Computed values

zinc-blende Si0.5Ge0.5, substitutional Sb impurity at the Si site, chemically ordered alloy, most stable configuration at every charge state by DD-r2SCAN (remark: not checked against measurements) -> one third of the trace of the isotropic elastic dipole tensor, Tr(P)/3, in the +1 charge state with the Fermi energy at the valence-band edge (positive if the defect expands the lattice) 7.4 eV
gas-phase dissociative electron attachment e⁻ + BEt3 → BEt2⁻ + C2H5 by CCSD(T)//ωB97X-D3(BJ) (remark: not checked against measurements) -> thermodynamic threshold energy at 0 K 3.89 eV
bare Rh(111) facet, reaction NMe2* → MeN=CH2* + H* (ligand's decomposition on a metal; following HNMe2 → NMe2* + H), surface cell area 0.99 nm² by rev-vdW-DF2//r2SCAN+rVV10 (remark: its electronic state is in doubt; r2SCAN+rVV10's magnetism here may be an artefact) -> forward activation energy 0.46 eV, ΔE‡_rev 0.72 eV
perovskite SrTiO3 with 1 W for Ti and 1 Sr vacancy in 8 formula units, lowest arrangement found, stress-free, space group R3 by r2SCAN+rVV10 (remark: not checked against measurements) -> avg. bond distance for Sr 2.723 angstrom, shortest Sr–X bond (X = any bonded atom) 2.581 angstrom, effective co-ordination number of strontium 11.4, maximum Sr displacement from the ideal position 0.14 angstrom, avg. bond distance for Ti 1.945 angstrom, shortest Ti–X bond (X = any bonded atom) 1.859 angstrom
H3PO4-induced splitting of Zr(OH)3-OZr(OH)3 (ZrO2 model cluster) at its Zr–O bond under aqueous conditions, plus 3 explicit H2O, etchant conc. 1 M, route beginning with attachment of the incoming group to the metal by ωB97M-V/SMD//B3LYP-D4 (remark: this method missed its lab check; includes the metal's uptake of water; the metal may hold too few waters; forms with a further bridge, which can be much lower, were left out) -> relative Gibbs energy of IM3 (bond unbroken, new non-aqua ligand on the metal center, separated reactants = 0, 25 °C) -99.9 kJ/mol, Gibbs energy of the fourth intermediate relative to the separated reactants (with the bond whole and a new group other than water on the metal, 25 °C) -124.9 kJ/mol, Gibbs energy at 25 °C of the fifth transition state, in which the zirconium–oxygen bond breaks, measured from the separate reactants -50.7 kJ/mol, G_rel of the product complex (25 °C, reference: infinitely separated reactants) -90.4 kJ/mol
TaSi2 in P6222, F diffusing interstitially, at the top of the highest barrier on the 3D diffusion pathway, 2 Si and 1 Ta neighboring F by DFT-r2SCAN -> d_min(F-Si) 1.83 angstrom, d_min(F-Ta) 2.07 angstrom, distance from F to the nearest ideal Si lattice site 1.40 angstrom, site-to-site distance d for the F jump 2.39 angstrom
gas-phase reaction Ba(OAc)2 → Ba(OAc) + OAc by PBE0-D3(BJ) -> min. d(Ba-O) to the dissociating ligand, reactant structure 2.576 angstrom, longest Ba-O contact to the leaving ligand before dissociation, in the reactant 2.587 angstrom, total bond order to the leaving ligand (Wiberg-Mayer analysis) 0.25, Σq_Bader over the atoms of the leaving ligand, reactant state -0.85 e, non-ZPE-corrected dissociation energy to fragments in their unrelaxed geometries 529 kJ/mol
nonpolar orthorhombic Pbcn Hf0.5Zr0.5O2 co-doped with 6.25% La on the cation sublattice and 3.12% F on the anion sublattice, relaxed lattice parameters and positions (zero stress), one Hf15Zr15La2O62F2 SQS, no configurational averaging by DFT-r2SCAN (remark: not checked against measurements) -> smallest pseudocubic lattice constant 5.012 angstrom, intermediate pseudo-cubic cell parameter 5.248 angstrom, longest pseudocubic lattice parameter 5.747 angstrom
aqueous conversion of [TaF2(OH)4]⁻ (octahedral, singlet) to [TaOF2(OH)2]⁻ (square pyramidal, singlet), H₂O(l) used to balance the equation by LC-ωPBE-D3(BJ)/SMD//B3LYP-D4 with no outer waters (remark: not checked against measurements) -> standard Gibbs energy difference (products − reactants) at 25 °C 6.8 kJ/mol
SiOCH, modeled as methylated amorphous SiO2 with 2.8 Si-CH3 and 1.4 OH per nm², bis(ethylcyclopentadienyl)ruthenium adsorbed, 1.45 nm² surface unit cell by transition-state theory on HSE06-D3(BJ)//r2SCAN+rVV10 (remark: not checked against measurements; one patch of a glass that a learned potential made; the slab may have a lower form) -> molecular desorption activation energy from the local Arrhenius slope at 250 °C 0.86 eV, log10[k_des,mol (s⁻¹)] at 150 °C 7.0, log10[k_des,mol (s⁻¹)] at 250 °C 9.0, log10[k_des,mol (s⁻¹)] at 350 °C 10.3, log10[k_des,mol (s⁻¹)] at 450 °C 11.2
3-layer stack of WSi2N4 in AbBcBbA BaAcAaB AbBcBbA stacking, stacking written from the bottom layer up, anion sites capitalized by rev-vdW-DF2 with spin-orbit coupling (remark: not checked against measurements) -> vacuum-aligned VBM at Γ (upper-side vacuum) -5.295 eV, fraction of the VBM state localized on layer 1 from the bottom 22 %, fraction of the VBM state localized on layer 2 from the bottom 57 %, fraction of the VBM state localized on layer 3 from the bottom 22 %, K-valley conduction band edge Ec relative to the vacuum level on the upper side -3.319 eV, layer-projected weight of the conduction band minimum (CBM) on layer 1 from the bottom 33 %
gas-phase reaction GeMe4 + HF → GeMe3F + CH4 by transition-state theory on PBE0-D3(BJ) (remark: not checked against measurements; the barrier from the reactants' complex may be much higher) -> log10 of the effective first-order rate constant in s⁻¹ for 100 Pa of coreactant at 200 °C -12.0, log10 of the effective first-order rate constant in s⁻¹ for 100 Pa of coreactant at 300 °C -9.4, log10 of the effective first-order rate constant in s⁻¹ for 100 Pa of coreactant at 400 °C -7.5
non-crystalline Ga-Zn oxide of metal composition Ga:Zn = 1:1, O atom (bonded to 1 Ga and 2 Zn; 2.67 Å from the defect) at interstitial H (charge -1; as H on metal; nearest metals Zn at 1.6 Å, Zn at 1.9 Å, Ga at 2.2 Å, Ga at 3.0 Å and Ga at 3.1 Å) by DFT-r2SCAN (remark: not checked against measurements; a learned potential made the glass; usually not the lowest form at this charge; without the cell's charged background, about 0.2 eV higher per unit of positive charge; with the core hole its sign may differ) -> initial-state chemical shift of the O 1s binding energy from its mean in the defect-free film -0.38 eV, change in the atom's initial-state O 1s binding energy on introducing the defect -0.10 eV
reaction SiIN(CH3)2* → N(CH3)2* + SiI* on Si/Ti-terminated C54-TiSi2(131) (axes a < b < c) by rev-vdW-DF2 (remark: not checked against measurements; a bond is so stretched that an adsorbate may be little more than its pieces; the surface itself rearranges) -> ΔrE for separately adsorbed species 0.89 eV
CH2NH/MoSi2(110) (tetragonal phase, Mo/Si-terminated) by r2SCAN+rVV10//rev-vdW-DF2 (remark: the same calculation in rev-vdW-DF2 missed its lab check) -> E_ads (negative if bound) -2.39 eV, E_f [CH4(g)/NH3(g)/H2(g) reference] 0.30 eV
Li and Zr co-doped wurtzite GaN (2.08% and 4.17% of cation sites, respectively), relaxed lattice parameters and positions (zero stress), one Ga45Zr2LiN48 SQS, no configurational averaging by HSE06 on r2SCAN+rVV10 geometries (remark: this method missed its lab check) -> calculated VBM–CBM gap (counting any defect levels) 2.82 eV
oxygen interstitial (O_i) in a-In-Ga-Zn-O with In:Ga:Zn = 1:3:6, at a site where it rests at charge 0 as a peroxide ion, with O bonded to Ga at 1.94 Å, Ga at 1.97 Å, Zn at 2.35 Å, and O bonded to Zn at 2.06 Å, Zn at 2.32 Å, Zn at 2.49 Å, Fermi level at the conduction band minimum, against ½O2 by DD-PBE0 (remark: a learned potential made the glass; not checked against measurements, and a related check on crystals missed; a single hole may be bound too weakly; one site in one model; a lower form of another sort isn't counted) -> charged-state formation energy (q = -1) -0.25 eV
Sc–Cs pair (neutral atoms, isolated), stationary Cs atom bombarded by Sc at the stated lab energy, classical treatment, repulsive wall only, lowest state found by scalar-relativistic r2SCAN (remark: not checked against measurements) -> cross-section for nuclear stopping at an energy of 134 eV 256 eV Å², cross-section for nuclear stopping at an energy of 401 eV 454 eV Å², cross-section for nuclear stopping at an energy of 1338 eV 754 eV Å², cross-section for nuclear stopping at an energy of 4015 eV 1140 eV Å²
substitutional chlorine impurity (Cl_O) in amorphous In-Ga-Zn-O of composition In:Ga:Zn = 1:1:4, mean value over the sites by DFT-HSE06 (remark: a learned potential made the glass; not checked against measurements; the sites that gave a value needn't be typical) -> O-vacancy filling reaction energy vs. ½Cl2 (q_empty = 0, q_filled = +1, EF at CBM, favorable below zero) -1.79 eV, O-vacancy filling reaction energy vs. ½Cl2 (q_empty = +2, q_filled = +1, EF at CBM, favorable below zero) -2.21 eV
TaC in Fm-3m, V_Ta migration, self-diffusion, chemical potentials bounded by the elemental phases or spontaneous vacancy formation, competing compounds not considered by optB86b-vdW on r2SCAN geometries (remark: the same calculation in r2SCAN missed its lab check; diffusion in real samples may be far faster) -> Q with thermal equilibrium vacancies (Ta-rich limit) 8.58 eV, Q with thermal equilibrium vacancies (C-rich limit) 7.98 eV
Si3N4 in P63/m, β-Si3N4 prototype, sheared along [0001] on (11-20), all other stresses zero by RPBE (remark: not checked against measurements) -> engineering shear strain γ at the ideal shear strength 27.1 %
N on O's site in amorphous Ga2O3, at an O site originally bonded to Ga at 1.81 Å, Ga at 1.87 Å, Ga at 1.92 Å by DFT-r2SCAN (remark: a learned potential made the glass; not checked against measurements, and a related check on crystals missed; one site in one model) -> O-vacancy filling reaction energy vs. ½N2 (q_empty = 0, q_filled = -1, EF at CBM, favorable below zero) -0.81 eV, O-vacancy filling reaction energy vs. ½N2 (q_empty = +2, q_filled = -1, EF at CBM, favorable below zero) -1.53 eV
Al on the Ni site at the (101) twin boundary in MnP-type NiSi, ground-state solute position, one solute per 1.01 nm² of boundary by DFT-r2SCAN -> shortest Al–Ni interatomic distance involving the solute 2.39 angstrom, shortest Al–Si interatomic distance involving the solute 2.52 angstrom, Bader charge of the Al solute 1.92 e, Voronoi volume of the Al solute 15.1 Å³
Be–Lu pair (neutral atoms, isolated), state: lowest found, energy reference: free atoms by scalar-relativistic Hartree-Fock (remark: not checked against measurements) -> V(r = 0.15 Å) 8507.9 eV, V(r = 0.2 Å) 4697.0 eV, V(r = 0.25 Å) 2836.6 eV, V(r = 0.3 Å) 1841.4 eV, V(r = 0.35 Å) 1254.0 eV, V(r = 0.4 Å) 877.8 eV
amorphous InGaZnO4, O atom (bonded to 1 Ga and 2 Zn; 3.81 Å from the defect) at interstitial H (charge +1; as a hydroxyl; nearest metals In at 2.4 Å, Zn at 2.5 Å, Zn at 2.6 Å, In at 2.6 Å and Ga at 2.7 Å) by HSE06 on r2SCAN geometries (remark: such values missed their lab check; a learned potential made the glass; the sign means little, as η is near 1) -> electric quadrupole coupling constant C_Q of the O-17 nucleus 2.51 MHz
amorphous In2O3, O atom (bonded to 4 In; 2.60 Å from the defect) at an O vacancy holding two H (charge 0; as two H on metals; the missing O was bonded to 4 In; nearest metals In at 1.8 Å, In at 2.4 Å, In at 2.5 Å, In at 3.1 Å and In at 3.7 Å) by DFT-r2SCAN (remark: not checked against measurements; a learned potential made the glass; with the core hole its sign may differ) -> initial-state chemical shift of the O 1s binding energy from its mean in the defect-free film -0.14 eV, change in the atom's initial-state O 1s binding energy on introducing the defect -0.05 eV
dissociation step *CCCC → *CCC + *C on the (100) facet of CoSi terminated by both Co and Si by r2SCAN+rVV10//rev-vdW-DF2 (remark: not checked against measurements; the surface itself rearranges; the slab's lower magnetic state isn't used) -> ΔrE for separately adsorbed species 0.21 eV
GaAs in F-43m, pulled along [100] under a steady isostatic pressure of 8 GPa, otherwise free to deform, stress and strain zeroed after pressurization by DFT-PBEsol (remark: past the first instability in r2SCAN) -> true tensile stress at 27.5% strain 21.2 GPa, true tensile stress at 30% strain 19.5 GPa
B1-phase AlN with Zn occupying 4.17% and Zr occupying 4.17% of cation sites, relaxed lattice parameters and positions (zero stress), one Al44Zn2Zr2N48 SQS, no configurational averaging by DFT-r2SCAN (remark: not checked against measurements) -> cell parameter a 4.087 angstrom
bilayer of WSSe (Se-W-S from the bottom) on MoSSe (Se-Mo-S from the bottom) in AbA CaC stacking, stacking listed bottom to top, anions in uppercase, layers strained to a common in-plane lattice constant by HSE06 on r2SCAN+rVV10 geometries (remark: not checked against measurements) -> calculated VBM–CBM gap 1.10 eV
self-trapped holes (a peroxide at charge +2) in amorphous In-Ga-Zn oxide (In:Ga:Zn = 2:3:1), mean over sites at the top of the valence band, Fermi level at the conduction band minimum, against the perfect film by DFT-r2SCAN (remark: a learned potential made the glass; not checked against measurements, and a related check on crystals missed) -> charged-state formation energy (q = +2) 3.30 eV
Mo–Pb pair (neutral atoms, isolated), state: lowest found, energy reference: free atoms by scalar-relativistic MP2 (remark: not checked against measurements; lacks spin-orbit coupling, which matters here) -> V(r = 1.8 Å) 10.44 eV, V(r = 2 Å) 3.653 eV, V(r = 2.2 Å) 0.795 eV, V(r = 2.4 Å) -0.433 eV, V(r = 2.6 Å) -1.009 eV